At the ωB97M-V//ωB97X-D3(BJ) level, dissociative electron attachment to gas-phase Mo(C$_6$H$_6$)(CO)$_2$ producing Mo(C$_6$H$_6$)(CO)⁻ and CO (remark: not checked against measurements) shows a thermochemical threshold at 0 K of 1.27 eV. At the ωB97M-V//ωB97X-D3(BJ) level, the gas-phase dissociative electron attachment e⁻ + Ga(OiPr) → Ga⁻ + OiPr (remark: not checked against measurements; an atom's spin-orbit lowering may be too small) shows a thermochemical threshold at 0 K of 3.92 eV. According to CCSD(T)//ωB97X-D3(BJ), O⁻ formation from gaseous RuOCl3 by electron-induced ion-pair dissociation, leaving RuCl3⁺ (remark: not checked against measurements; some of this molecule's thresholds have a large triples correction) has a thermochemical threshold at 0 K of 12.37 eV. According to ωB97M-V//ωB97X-D3(BJ), the gas-phase dissociative electron attachment e⁻ + SnMe3(NMe2) → SnMe2(NMe2) + CH3⁻ (remark: not checked against measurements) has a thermochemical threshold at 0 K of 2.78 eV. According to B2GP-PLYP-D3(BJ)//ωB97X-D3(BJ), the dissociative attachment of a free electron to IrH(PF$_3$)$_3$ (gas phase, products Ir(PF$_3$)$_3$⁻ and H) (remark: not checked against measurements) has a thermochemical threshold at 0 K of 0.04 eV. At the PBE0-D3(BJ)//ωB97X-D3(BJ) level, the gas-phase dissociative electron attachment e⁻ + V(O)Me → VO⁻ + CH3 (remark: not checked against measurements) shows a thermochemical threshold at 0 K of 1.26 eV. At the B2GP-PLYP-D3(BJ)//ωB97X-D3(BJ) level, the formation of the TaCl$_3$⁺/OH⁻ ion pair in electron collisions with free TaCl$_3$(OH) molecules (remark: not checked against measurements) shows a thermochemical threshold at 0 K of 10.68 eV. At the PBE0-D3(BJ)//ωB97X-D3(BJ) level, the dissociative attachment of a free electron to WH$_2$F (gas phase, products WH$_2$⁻ and F) (remark: not checked against measurements) shows a thermochemical threshold at 0 K of 4.92 eV.